- Pt2S3Se in Cm, sheet, 1 layer: HSE06+D3 cleavage energy E_cl 0.34 J m⁻²
- YAgS2 in C2/m, neutral Y vacancy, 32-atom cell, from the pure elements: DFT (PBEsol) defect formation energy 8.14 eV
- Ca₂RuH₆ (111) surface in Fm-3m, no. 225, 12.3 Å film: hybrid DFT (HSE06) ionisation energy 4.77 eV
- Cd₃SSeTe (10-10) surface in P6₃mc, no. 186, 7.5 Å film: DFT (r2SCAN) computed bandgap 1.39 eV
- TiMo₃ in Cmmm, no. 65: DFT (r2SCAN) lattice parameter a 3.159 Å, cell length b 4.504 Å, length of lattice vector c 8.842 Å
- KTlCl2 in P4/mmm, Sr substituting for K, 1 in 8: hybrid DFT (HSE06) computed width of the largest electronic gap close to E_F 2.880 eV, computed electronic gap between occupied and empty levels 0.000 eV
- LaSnSe (100) surface in I4/mmm, no. 139, 4.2 Å film: hybrid DFT (HSE06) computed bandgap 0.00 eV
- ordered Zr₀.₅Ti₀.₅CoGe in Pmn2₁, no. 31: DFT (PBEsol) V/N 14.2 Å3/atom
- ordered In₀.₅Al₀.₅P₀.₇₅As₀.₂₅ in R3m, no. 160, S substituting for As (S_As) (next to 3 Al and 1 In), 1 in 6: DFT (r2SCAN) lattice parameter a 4.049 Å, length of lattice vector c 79.79 Å, mean distance between the dopant and its 4 nearest neighbours 2.529 Å, relative variation of the volume per atom -0.260 %
- ordered Ba₀.₅Ca₀.₅AuAs in P-3m1, no. 164, neutral vacancy on the Au sublattice (V_Au), 24-atom cell, from the pure elements: r2SCAN+SOC (remark: doubtful) defect formation energy 0.78 eV
- TiAgAl2 in P4/mmm, neutral Ti-on-Ag antisite, 32-atom cell: hybrid DFT (HSE06) electronic density of states near the Fermi level (within about 0.4 eV) 0.406 states/eV per atom
- La₅As₄Bi in R-3m, no. 166, neutral vacancy on the La sublattice (V_La) (site 2 of 3), 40-atom cell: DFT-LDA electronic density of states near the Fermi level (within about 0.4 eV) 0.384 states/eV per atom
- ordered Ta₀.₂₅Nb₀.₇₅As₀.₁₂₅P₀.₈₇₅ in Amm2, no. 38, neutral vacancy on the Nb sublattice (V_Nb) (site 4 of 4), 32-atom cell, from the pure elements: hybrid DFT (HSE06) (remark: doubtful: it includes the strain energy of another functional's geometry) defect formation energy 4.75 eV
- ordered Ga₀.₇₅Al₀.₂₅Te₀.₂₅Se₀.₇₅ in P3m1, no. 156, Sb substituting for Te (Sb_Te) (next to 3 Al), 1 in 6: HSE06+D3(BJ) (remark: doubtful) computed width of the largest electronic gap close to E_F 0.849 eV
- Mn2CoGe in F-43m, Pd substituting for Co, 1 in 8: r2SCAN+rVV10 electronic density of states near the Fermi level (within about 0.4 eV) 0.646 states/eV per atom, DOS spin polarization near E_F -41.66 %, net magnetic moment of the simulation cell (spin only) 69.6 μB, highest spin moment of any atom 3.883 μB
- Zr₃Co₂In₃ in P31m, no. 157, neutral In on the Co site (In_Co), 24-atom cell: DFT (r2SCAN) average outward displacement of the defect's nearest neighbors 0.143 Å, max. displacement of host atoms 0.251 Å
- Sc₂Te, slab cut parallel to the (100) plane, about 8 Å thick: DFT (r2SCAN) E_vac − E_F 3.63 eV
- LuZn₂ (110) surface in Imma, no. 74, 9.1 Å film: r2SCAN+SOC electronic density of states near the Fermi level (within about 0.2 eV) 0.587 states/eV per atom
- WTe₂ in P-6m2, no. 187: TASK (remark: doubtful) directionally averaged hole effective mass (harmonic mean) 0.575 mₑ
- L12 CrNi₃: DFT (PBEsol) lattice parameter a 3.496 Å
- In2PSb in Cm: DFT (r2SCAN) V/N 30.1 Å3/atom
- Cs4RuO4 in C2/m: hybrid DFT (HSE06) magnetic moment 0.22 μ_B/atom
- GdYNb₂O₈ in I-4m2, no. 119: DFT (PBEsol) crystal density 5.316 g/cm^3, average nearest-neighbor distance 1.916 Å, lattice parameter a 7.266 Å, length of lattice vector c 6.627 Å, mean bond length at the Gd site for 8-fold coordination 2.416 Å, mean bond length at the Y site for 8-fold coordination 2.394 Å
- LaIr₂SnSb in Cmme, no. 67: r2SCAN+SOC electronic density of states near the Fermi level (within about 0.4 eV) 0.568 states/eV per atom